DFT results

Q: What does PBEsol give for ordered In0.5Ga0.5AlO3 [Cm, monoclinic] (remark: doubtful: the cell and its end members may not have kept one structure)?
A: The E_mix (ref. GaAlO3 and InAlO3, both C2/m) is 48.98 meV/atom.